{"formula": "orthorhombic HfPd8Al2", "sg": "Immm, no. 71", "xc": "DFT (r2SCAN)", "ε_2^inter(0.5 eV)": 59, "ε_2^inter(0.75 eV)": 36, "ε_2^inter(1 eV)": 28, "ε_2^inter(1.25 eV)": 21, "ε_2^inter(1.5 eV)": 26, "ε_2^inter(2 eV)": 22}
{"formula": "CaNiP2", "sg": "I-4m2", "xc": "DFT (r2SCAN)", "ε_2^inter(0.5 eV)": 24, "ε_2^inter(0.75 eV)": 34, "ε_2^inter(1 eV)": 14, "ε_2^inter(1.25 eV)": 11, "ε_2^inter(1.5 eV)": 11, "ε_2^inter(2 eV)": 6.4}
{"formula": "orthorhombic SrRh2Al5", "sg": "Immm, no. 71", "xc": "DFT (r2SCAN)", "ε_2^inter(3 eV)": 8.6, "ε_2^inter(5 eV)": 6.6}
{"formula": "breithauptite (NiSb)", "sg": "P63/mmc", "xc": "DFT (r2SCAN)", "ε_2^inter(3 eV)": 13, "ε_2^inter(5 eV)": 7.9}
{"formula": "Ti6Fe5", "sg": "Immm", "xc": "DFT (r2SCAN)", "ε_2^inter(0.5 eV)": 15, "ε_2^inter(0.75 eV)": 12, "ε_2^inter(1 eV)": 15, "ε_2^inter(1.25 eV)": 21, "ε_2^inter(1.5 eV)": 27, "ε_2^inter(2 eV)": 33}
{"formula": "tetragonal YNiRu2B", "sg": "P4/mmm, no. 123", "xc": "DFT (r2SCAN)", "ε_2^inter(0.5 eV)": 19, "ε_2^inter(0.75 eV)": 29, "ε_2^inter(1 eV)": 32, "ε_2^inter(1.25 eV)": 27, "ε_2^inter(1.5 eV)": 22, "ε_2^inter(2 eV)": 21}
{"formula": "monoclinic HfZr5C5", "sg": "C2/m, no. 12", "xc": "DFT (r2SCAN)", "ε_2^inter(3 eV)": 11, "ε_2^inter(5 eV)": 9.2}
{"formula": "orthorhombic La4AsP2S", "sg": "Imma, no. 74", "xc": "r2SCAN+rVV10", "ε_2^inter(0.5 eV)": 1.3, "ε_2^inter(0.75 eV)": 0.41, "ε_2^inter(1 eV)": 0.26, "ε_2^inter(1.25 eV)": 0.38, "ε_2^inter(1.5 eV)": 1.3, "ε_2^inter(2 eV)": 5.4}
{"formula": "tetragonal Sr2ZnGa3Ge4", "sg": "P-4m2, no. 115", "xc": "DFT (r2SCAN)", "ε_2^inter(3 eV)": 20, "ε_2^inter(5 eV)": 6.3}
{"formula": "tetragonal Sc2TiAl9", "sg": "P4/mmm, no. 123", "xc": "DFT (r2SCAN)", "ε_2^inter(3 eV)": 20, "ε_2^inter(5 eV)": 13}
{"formula": "cubic La4PdGa12", "sg": "Im-3m, no. 229", "xc": "DFT (r2SCAN)", "ε_2^inter(0.5 eV)": 87, "ε_2^inter(0.75 eV)": 61, "ε_2^inter(1 eV)": 47, "ε_2^inter(1.25 eV)": 44, "ε_2^inter(1.5 eV)": 38, "ε_2^inter(2 eV)": 33}
{"formula": "rhombohedral AgAu12Al6", "sg": "R-3, no. 148", "xc": "DFT (r2SCAN)", "ε_2^inter(0.5 eV)": 145, "ε_2^inter(0.75 eV)": 91, "ε_2^inter(1 eV)": 58, "ε_2^inter(1.25 eV)": 36, "ε_2^inter(1.5 eV)": 24, "ε_2^inter(2 eV)": 17}
{"formula": "orthorhombic Cu3Au2Al", "sg": "Cmmm, no. 65", "xc": "DFT (r2SCAN)", "ε_2^inter(0.5 eV)": 106, "ε_2^inter(0.75 eV)": 45, "ε_2^inter(1 eV)": 25, "ε_2^inter(1.25 eV)": 22, "ε_2^inter(1.5 eV)": 13, "ε_2^inter(2 eV)": 5.4}
{"formula": "trigonal Ca2AuZn6", "sg": "P-3m1, no. 164", "xc": "DFT (r2SCAN)", "ε_2^inter(3 eV)": 6.8, "ε_2^inter(5 eV)": 4.4}
{"formula": "monoclinic CuNiTe4", "sg": "C2/m, no. 12", "xc": "DFT (r2SCAN)", "ε_2^inter(0.5 eV)": 91, "ε_2^inter(0.75 eV)": 76, "ε_2^inter(1 eV)": 55, "ε_2^inter(1.25 eV)": 41, "ε_2^inter(1.5 eV)": 28, "ε_2^inter(2 eV)": 17}
{"formula": "monoclinic Mg8Zn2In", "sg": "C2/m, no. 12", "xc": "DFT (r2SCAN)", "ε_2^inter(0.5 eV)": 149, "ε_2^inter(0.75 eV)": 86, "ε_2^inter(1 eV)": 58, "ε_2^inter(1.25 eV)": 46, "ε_2^inter(1.5 eV)": 38, "ε_2^inter(2 eV)": 18}
{"formula": "rhombohedral Ca2Al3Ge", "sg": "R-3m, no. 166", "xc": "DFT (r2SCAN)", "ε_2^inter(0.5 eV)": 44, "ε_2^inter(0.75 eV)": 45, "ε_2^inter(1 eV)": 33, "ε_2^inter(1.25 eV)": 37, "ε_2^inter(1.5 eV)": 37, "ε_2^inter(2 eV)": 19}
{"formula": "orthorhombic LaPd2Zn", "sg": "Pnma, no. 62", "xc": "DFT (r2SCAN)", "ε_2^inter(3 eV)": 14, "ε_2^inter(5 eV)": 6.3}
{"formula": "FeNi3", "sg": "Cmmm", "xc": "DFT (r2SCAN)", "ε_2^inter(3 eV)": 16, "ε_2^inter(5 eV)": 4.9}
{"formula": "monoclinic SrRhZn11", "sg": "C2/m, no. 12", "xc": "DFT (r2SCAN)", "ε_2^inter(0.5 eV)": 122, "ε_2^inter(0.75 eV)": 74, "ε_2^inter(1 eV)": 56, "ε_2^inter(1.25 eV)": 40, "ε_2^inter(1.5 eV)": 27, "ε_2^inter(2 eV)": 19}
{"formula": "monoclinic Y6GeAs2Te3", "sg": "C2/m, no. 12", "xc": "r2SCAN+rVV10", "ε_2^inter(3 eV)": 8.5, "ε_2^inter(5 eV)": 10}
{"formula": "tetragonal YNi2Sn2", "sg": "I4/mmm, no. 139", "xc": "DFT (r2SCAN)", "ε_2^inter(0.5 eV)": 42, "ε_2^inter(0.75 eV)": 26, "ε_2^inter(1 eV)": 13, "ε_2^inter(1.25 eV)": 13, "ε_2^inter(1.5 eV)": 10, "ε_2^inter(2 eV)": 9.2}
{"formula": "tetragonal CaPtSi3", "sg": "I4mm, no. 107", "xc": "DFT (r2SCAN)", "ε_2^inter(0.5 eV)": 39, "ε_2^inter(0.75 eV)": 50, "ε_2^inter(1 eV)": 40, "ε_2^inter(1.25 eV)": 36, "ε_2^inter(1.5 eV)": 23, "ε_2^inter(2 eV)": 13}
{"formula": "rhombohedral HfAu4Al2", "sg": "R-3m, no. 166", "xc": "DFT (r2SCAN)", "ε_2^inter(0.5 eV)": 128, "ε_2^inter(0.75 eV)": 57, "ε_2^inter(1 eV)": 34, "ε_2^inter(1.25 eV)": 24, "ε_2^inter(1.5 eV)": 16, "ε_2^inter(2 eV)": 10}